Calculated properties

Sc₃Se₃S in #214, wavelength: 1000, thickness: 10
functional: r2SCAN
reflectance difference between polarizations at 1000 nm: 0 points